crystal, symmetry, theory, manganese site moment [μ_B], nickel site moment [μ_B]
intermetallic Mn₂NiPd₉, "P4/mmm, tetragonal", DFT (r2SCAN), 4.18, 1.07